With PBEsol ΔSCF on r2SCAN+rVV10 geometries, we obtain for a surface W atom (bonded to H and 10 W, and to C of the adsorbate; level with the adsorbate-free surface's top heavy atom; one of 2 alike) beside the adsorbed product of the step AlMe2(OiPr) → AlMe(OiPr)* + Me* on bare W(110) (coverage 0.88 per nm²) (remark: its lab check passed, but had no case like this; the product may have lower forms) a core-level W 4f7/2 binding energy (from the Fermi level, calibrated to one measured line) of 31.25 eV and a core-level W 4f7/2 binding-energy shift (relative to the substrate's own line) of -0.15 eV.